According to DFT (PBE), LuFe₄B (P6/mmm, No. 191) has a formation energy per atom of -0.27 eV/atom.

At the DFT (PBEsol) level, Li₃La (P4/mmm, No. 123) shows a formation energy per atom of 0.30 eV/atom.

At the vdW-DF-cx level, La₂FeVO₆ (P4/mmm, No. 123) (remark: doubtful: it includes the strain energy of another functional's geometry) shows a formation energy per atom of -2.94 eV/atom.

At the PET-OMAD-S (machine-learned potential) level, PbSiC₂ (P3m1, No. 156) shows a formation energy per atom of 0.86 eV/atom.

At the DFT (PBE) level, LaBi₂FeO₆ (R3, No. 146) shows a formation energy per atom of -1.57 eV/atom.

At the DFT (PBEsol) level, AgLiMnS2 (I-4m2) (remark: not the ground state) shows a formation energy per atom of -0.35 eV/atom.

At the SCAN level, Cs₂Sn₂Br₃I₃ (Pmmm, No. 47) (remark: doubtful: it includes the strain energy of another functional's geometry) shows a formation energy per atom of -1.28 eV/atom.

At the MACE-MPA-0 (machine-learned potential) level, LuAlO₃ (lutetium orthoaluminate) (R3c, No. 161) shows a formation energy per atom of -3.47 eV/atom.